Calculated properties

formula & system & functional & remark & segregation energy from substitutional solution in bulk tungsten (negative when the solute is bound) [eV] \\
\hline
Si at the Σ13 (510)[001] symmetric tilt grain boundary in bcc W & substituting on the most open W site, one solute atom per 0.77 nm² & DFT (r2SCAN) & this method missed its lab check & 0.38 \\